amorphous InGaZnO4, O atom (of a hydroxyl; neighbours Ga at 2.09 Å (which has 5 O), In at 2.11 Å (5 O), Zn at 2.23 Å (5 O); H at 0.991 Å; 0.99 Å from the defect) at interstitial H (charge +1; as a hydroxyl; nearest metals In at 2.5 Å, Ga at 2.6 Å, Ga at 2.7 Å, Zn at 2.7 Å and In at 3.0 Å)
functional: HSE06 on r2SCAN geometries
remark: such values missed their lab check; a learned potential made the glass
quadrupole coupling C_Q of ¹⁷O: -4.77 MHz
field-gradient asymmetry η: 0.89

(CH3)3CNH2 adsorbed on the Ru(0001) surface with 2.5 preadsorbed acetylacetonate ligands per nm², 1.59 nm² cell, acac: acetylacetonate
functional: RPBE//rev-vdW-DF2
remark: the same calculation in rev-vdW-DF2 missed its lab check on clean surfaces; the clean surface's cell may differ in width
change in adsorption energy from the clean surface (positive if weaker): 1.34 eV

WSe2 (2H, freestanding monolayer, 2% biaxial tension) with Ta in place of one W atom
functional: r2SCAN+rVV10
remark: a lower bound, as the guest's own compounds aren't counted; not checked against measurements
formation energy when neutral (W-rich, with Ta from bcc Ta): -0.88 eV
formation energy when neutral (Se-rich, with Ta from bcc Ta): -2.47 eV

gas-phase reaction Ta(NtBu)(NEtMe)3 → Ta(NtBu)H(NEtMe)2 + MeN=CHMe
functional: ωB97M(2)//PBE0-D3(BJ)
remark: not checked against measurements
activation enthalpy at 298 K (one step): 180.7 kJ/mol

CuAl2 in I4/mcm, Rh migration by the vacancy mechanism, on Al's site, paired with a vacancy of Al
functional: optB86b-vdW on r2SCAN geometries
remark: not checked against measurements; a lower resting form in this method isn't counted
solute-vacancy binding energy (positive if they attract): 0.18 eV

dissociative electron attachment to gas-phase RhFCl yielding F⁻ and RhCl
functional: PBE0-D3(BJ)//ωB97X-D3(BJ)
remark: not checked against measurements
thermochemical threshold energy at 0 K: 0.73 eV

gas-phase reaction Ga(dmae) → Ga + dmae, dmae: 2-dimethylaminoethoxo
functional: CCSD(T)//PBE0-D3(BJ)
remark: not checked against measurements
bond dissociation enthalpy at 298 K: 441.3 kJ/mol

β-Si3N4(0001) (OH: 6.0 nm⁻², NH: 6.0 nm⁻²), etch step (*N)2(*NH)SiF + HF(g) + H2O(g) → (*N)2SiF2···*NH2 + H2O(g) (HF adding across the Si-N back bond (to *NH), with H2O as the proton's relay), lateral cell size: 1.50 nm²
functional: HSE06-D3(BJ)//r2SCAN+rVV10 with a CCSD(T) cluster correction
remark: r2SCAN+rVV10 missed its lab check on barriers; a higher saddle may lie on the way; a lower path may exist; the surface is metastable, as it has a lower form
activation barrier (from the adsorbed state): 1.88 eV
transition-state energy (relative to the separated reactants): 0.88 eV
reverse barrier (from the adsorbed products): 0.90 eV

clean Mo(110), reaction Mo(CO)6 → Mo(CO)5* + CO* at a full inhibitor layer of pyridine (bound by pyridine → C5H4N* + ½ H2; 4.6 per nm²), less one molecule per cell,, 1.54 nm² supercell, gas pressure 10 Pa
functional: transition-state theory on rev-vdW-DF2//r2SCAN+rVV10
remark: not checked against measurements; from a constrained structure, not a true saddle; the rate leaves out the wait in a deeper state, so may be far too fast; the top may be a constrained point on the way into the layer; with estimated vibrations
log10 of the net rate per site in s⁻¹, ignoring competing reactions (150 °C): -0.4
log10 of the net rate per site in s⁻¹, ignoring competing reactions (250 °C): -0.7
log10 of the net rate per site in s⁻¹, ignoring competing reactions (350 °C): -0.8

t-ZrO2:La (P42/nmc) with 6.25% La on the cation sublattice and 1.56% charge-compensating V_O on the O sublattice, in-plane cell vectors of the polar phase's (111) plane scaled by -2% biaxial strain, own orientation of lowest energy, one special quasi-random Zr30La2O63 cell
functional: r2SCAN
remark: not checked against measurements; the tetragonal cell is distorted, and is tetragonal only on average
mean optical permittivity: 4.98

gas-phase dissociation IrCp(chd) → IrCp + chd, chd: 1,3-cyclohexadiene
functional: PBE0-D3(BJ)//ωB97X-D3(BJ)
remark: not checked against measurements
bond dissociation energy at 0 K: 4.91 eV

4H-silicon carbide in P63mc, No. 186, F on the C site complexed with the N interstitial, 4H polytype, charge +1, spin 1/2, on the hexagonal site of C, about Cs symmetry, nucleus: Si with 1 N at 1.78 Å and 3 C at 1.86 to 1.87 Å, 1.78 Å from the atom with the most spin
functional: HSE06
remark: a lower, rearranged state exists; the isotropic part lacks core polarization
isotropic ²⁹Si hyperfine coupling a: 22.2 MHz
axial ²⁹Si hyperfine coupling b (A∥ = a + 2b): 0.25 MHz

Pca2₁ HfO2 with 6.25% Mn on cation sites, compensated by vacancies on 3.12% of O sites, all stresses relaxed to zero, one SQS model Hf30Mn2O62, homogeneous (not domain-wall) switching with polar and spacer layers swapped
functional: r2SCAN
remark: the same calculation in r2SCAN+rVV10 missed its lab check; real films switch at far lower fields
intrinsic coercive field from the path's steepest slope (forward): 14.4 MV/cm
intrinsic coercive field from the path's steepest slope (backward): 9.4 MV/cm

unsupported (110) nanosheet comprising 8 cationic layers of orthorhombic Pca21-HfO2, polar along c, each face carrying 1 H2O per 36 Å² surface cell
functional: r2SCAN+rVV10
remark: not checked against measurements
effective coordination number in cation layer 1 (counted from the surface, mean of both faces): 5.9
effective coordination number in cation layer 2 (counted from the surface, mean of both faces): 6.6
effective coordination number in cation layer 3 (counted from the surface, mean of both faces): 6.8
effective coordination number in cation layer 4 (counted from the surface, mean of both faces): 6.8

amorphous Ga-Zn mixed oxide with a molar Ga-to-Zn ratio of 5:1, Zn atom (with a share of the trapped electrons; neighbours O at 2.03, 2.03 and 2.04 Å; nearest metal Ga at 2.40 Å; 2.83 Å from the defect) at interstitial H (charge -1; as a hydroxyl; nearest metals Ga at 2.4 Å, Ga at 2.6 Å, Ga at 2.6 Å, Ga at 2.8 Å and Zn at 2.8 Å)
functional: HSE06 ΔSCF on r2SCAN geometries
remark: not checked against measurements; a learned potential made the glass; it may ionize in a larger cell; metals trap two of the electrons, and in HSE06 such forms are almost never as stable as charge +1; includes a lasting rearrangement of the glass; without the cell's charged background, about 0.2 eV higher per unit of positive charge
core-level Zn 2p binding-energy shift (relative to its element's mean in the defect-free film): -0.38 eV

the gas-phase reaction AlHCl2 → AlCl + HCl
functional: r2SCAN+rVV10//PBE0-D3(BJ)
remark: the same calculation in ωB97M-V missed its lab check on main-group barriers
activation enthalpy at 298 K (one step): 272.8 kJ/mol

amorphous Al2O3 surface with F at an areal density of 7.2 atoms/nm², intact adsorbed ZrCl4, surface concentration Γ = 0.90 nm⁻²
functional: r2SCAN on r2SCAN+rVV10 geometries
remark: one small patch, and a learned potential made the glass; the surface is metastable, as it has a lower form; a bond of the surface opens
shift of the vacuum level by the adsorbate (relative to the adsorbate-free surface): 0.36 eV

In-Ga-Zn oxide (amorphous, 1:3:2 metal atomic ratio), O atom (bonded to 2 Ga and 1 Zn; 3.11 Å from the defect) at interstitial H (charge -1; as a hydroxyl; nearest metals Ga at 2.5 Å, Zn at 2.5 Å, Ga at 2.6 Å, In at 3.0 Å and Zn at 3.4 Å)
functional: LAK on r2SCAN geometries
remark: such values missed their lab check; a learned potential made the glass; metals trap two of the electrons, and in HSE06 such forms are almost never as stable as charge +1
quadrupole coupling C_Q of ¹⁷O: 4.72 MHz

surface reaction SiH2Br2(a) → SiH2Br(a) + Br(a) on the Si termination of hexagonal MoSi2(10-11)
functional: harmonic transition-state theory on rev-vdW-DF2
remark: this method missed its lab check on barriers; the saddle is mainly another motion than the bond's breaking; further bonds break past the saddle
log10 of the forward rate constant in s⁻¹ (200 °C): 9.6
log10 of the forward rate constant in s⁻¹ (300 °C): 10.0
log10 of the forward rate constant in s⁻¹ (400 °C): 10.3
log10 of the reaction probability per collision from the gas (300 °C): -2.4

(213) twin grain boundary of β-Sn
functional: r2SCAN
remark: not checked against measurements; r2SCAN puts another bulk phase lower; a lower structure may exist; may depend on the cell's size
work of separation to the crystal's plain, relaxed faces: 0.65 J/m²

gas-phase dissociative attachment (e + MnH(CO) → CO + MnH⁻)
functional: ωB97M-V//ωB97X-D3(BJ)
remark: not checked against measurements
thermochemical threshold energy at 0 K: -0.22 eV

wurtzite cadmium sulfide in P63mc, No. 186, Ti on the Cd site
functional: DD-RSH-CAM
distance from the Ti atom to its nearest neighbour, S (charge +2): 2.27 Å
displacement of the Ti atom from the lattice site (charge +2): 0.01 Å
distance from the Ti atom to its nearest neighbour, S (charge +1): 2.39 Å
displacement of the Ti atom from the lattice site (charge +1): 0.01 Å
distance from the Ti atom to its nearest neighbour, S (charge 0): 2.50 Å
displacement of the Ti atom from the lattice site (charge 0): 0.02 Å

freestanding (112)-oriented tetragonal Hf0.5Zr0.5O2 (P42/nmc) thin film with a thickness of 8 cation layers, indexing basis (a, b, c) = (3.6, 3.6, 5.2) Å, interleaved Hf and Zr planes, ε_∥ = -1.5% (biaxial), both faces bare
functional: r2SCAN+rVV10
remark: not checked against measurements; rough
energy of a triplet state above the singlet: 4.1 eV

layer of (001)-oriented m-HfO2 with an amorphous SiO2 underlayer, O atom (bonded to 1 Si at 1.66 Å and 1 Hf at 1.98 Å with an angle of 104°; 2.1 Å from the defect's centre; 0.7 Å into the amorphous SiO2 from the interface) at interstitial H (charge -1; 2.3 Å into the amorphous SiO2 from the interface) in a stack
functional: PBEsol ΔSCF on HSE06 geometries
remark: atoms' shifts narrowly missed their lab check; one small model of the interface; includes a wider rearrangement of the stack; atoms move off their sites
core-level O 1s binding-energy shift (relative to the same atom without the defect): -2.70 eV
initial-state part of the O 1s shift (relative to the same atom without the defect): -1.84 eV
final-state (screening) part of the O 1s shift (relative to the same atom without the defect): -0.86 eV

SiGe (F-43m) with B on 6.25% of the Ge sites (1.5×10²¹ cm⁻³), ordered alloy, periodic array of neutral dopants, at the undoped r2SCAN lattice, no spin-orbit coupling
functional: r2SCAN
remark: not checked against measurements
number of free holes per dopant: 1

cubic platinum in Fm-3m, No. 225, free-standing (111) slab, 0.68 nm thick,, [1-21] transport, 3 ML slab, 300 K
functional: PBEsol
remark: not checked against measurements
ballistic conductance per width: 15.8 G₀/nm
ballistic conductance per cross-sectional area: 1.81 ×10¹⁵ S/m²
ratio to the bulk's ballistic conductance per area: 0.835
ratio to the bulk's conductivity (at the same constant relaxation time): 0.725

In-Ga-Zn oxide (amorphous, 1:1:4 metal atomic ratio), H atom (neighbours Zn at 1.75 Å (which has 3 O), In at 1.93 Å (5 O); nearest O at 2.81 and 2.90 Å) at an O vacancy holding one H (charge +1; as H on metal; the missing O was bonded to 1 In and 2 Zn; nearest metals Zn at 1.8 Å, In at 2.0 Å, Zn at 3.0 Å, Zn at 3.1 Å and Ga at 3.1 Å)
functional: LAK on r2SCAN geometries
remark: such values missed their lab check, which had only other elements; a learned potential made the glass
quadrupole coupling C_Q of ²H: 0.063 MHz
field-gradient asymmetry η: 0.11

gas-phase dissociative electron attachment e⁻ + Zn(OEt)2 → Zn(OEt)⁻ + OEt
functional: r2SCAN-D4//ωB97X-D3(BJ)
remark: not checked against measurements; a structure keeps a stray imaginary mode
thermochemical threshold energy at 0 K: 1.74 eV

gaseous FeH2(CO)4, name: tetracarbonyldihydridoiron
functional: B2GP-PLYP-D3(BJ)//ωB97X-D3(BJ)
remark: not checked against measurements
vertical ionization energy: 9.94 eV

indium phosphide, Si on the In site, [defect] = 1×10²⁰ cm⁻³, q = +1, ignoring scattering from mobile carriers
functional: HSE06 (partly with r2SCAN force constants) + T-matrix and Boltzmann transport
remark: the same calculation in r2SCAN missed its lab check on dopants that give free carriers; the defect's scattering is probably a little low
lattice thermal conductivity at 300 K (free paths limited by boundaries to 20 nm): 3.91 W/(m K)
lattice thermal conductivity at 300 K (free paths limited by boundaries to 100 nm): 8.91 W/(m K)
lattice thermal conductivity at 300 K (free paths limited by boundaries to 1000 nm): 19.5 W/(m K)

amorphous In-Zn mixed oxide with a molar In-to-Zn ratio of 1:2, O atom (bonded to 4 Zn; 3.53 Å from the defect) at an O vacancy holding two H (charge +2; as one H on metal and a hydroxyl; the missing O was bonded to 2 In and 2 Zn; nearest metals Zn at 1.9 Å, In at 2.0 Å, In at 2.3 Å, Zn at 3.0 Å and Zn at 3.5 Å)
functional: r2SCAN
remark: not checked against measurements; a learned potential made the glass; without the cell's charged background, about 0.2 eV higher per unit of positive charge; with the core hole its sign may differ
initial-state O 1s binding-energy shift (relative to its element's mean in the defect-free film): 0.44 eV
initial-state O 1s binding-energy shift (relative to the same atom without the defect): 0.06 eV

clean Ir(111), C atom (bonded to 3 H and Al, and to Ir of the surface) of intact adsorbed AlMe2Cl, surface concentration Γ = 0.98 nm⁻²
functional: r2SCAN ΔSCF on r2SCAN+rVV10 geometries
remark: its lab check passed, but had no case like this; partly dissociated, with a bond stretched by over 18%
core-level C 1s binding energy (from the Fermi level, calibrated to one measured line): 283.56 eV